First-principles data

In₅P₂As₃ (R3m, No. 160) by PET-MAD-S 1.6 (machine-learned potential) => bulk modulus 59 GPa